Computed values

DFT-PBEsol gives V$_4$AgTe$_8$ (space group F-43m) a K$_0$ of 55 GPa.